We ran HSEsol on the (110) facet of TlInF3 [#12] (4.2 Å film) and found that its valence band maximum below the vacuum level is 7.10 eV.